We ran r2SCAN meta-GGA on the asymmetric 40.5° grain boundary (5 -14 3)/(-5 -13 6) (Σ23) in bcc Ta and found that its Vxs/A is 0.24 angstrom and its minimum Ta-Ta distance is 2.60 angstrom.
We ran r2SCAN meta-GGA on the asymmetric 27.8° grain boundary (2 -8 7)/(-10 4 1) (Σ13) in CsCl-type RuAl (remark: a lower structure may exist) and found that its Vxs/A is 0.34 angstrom, its minimum Al-Al distance is 2.47 angstrom, its minimum Al-Ru distance is 2.37 angstrom and its minimum Ru-Ru distance is 2.49 angstrom.